compound	symmetry	theory	ΔEf [eV per atom]
MgCr2Pt9	P4/mmm	r²SCAN	-0.44
AgCu2GeS4	I-42m	r²SCAN	-0.36
Zr2Ni2GaSb	I-42d	r²SCAN	-0.79
CsFe(SO4)2	P-3m1	r2SCAN+U	-1.77
Ag3Pb4F12	Im-3	r²SCAN	-1.99
Ba2Bi3	Pnna	r2SCAN+rVV10	-0.94
CeNi9Si4	I4/mcm	r²SCAN	-0.58
HgPuH2Cl8	P-1	r2SCAN+rVV10	-1.27